DFT results

compound; system; functional; remark; ¹⁷O quadrupolar coupling constant C_Q [MHz]; asymmetry parameter of the nuclear quadrupole interaction
amorphous In-Zn-O with In:Zn = 2:1; "O atom (bonded to 3 In and 1 Zn; 3.75 Å from the defect) at interstitial H (charge -1; as a hydroxyl; nearest metals Zn at 2.5 Å, In at 2.6 Å, In at 2.6 Å, Zn at 2.7 Å and In at 2.9 Å)"; r²SCAN; "such values missed their lab check; a learned potential made the glass; it may ionize in a larger cell; metals trap two of the electrons, and in HSE06 such forms are almost never as stable as charge +1; includes a lasting rearrangement of the glass"; -1.81; 0.61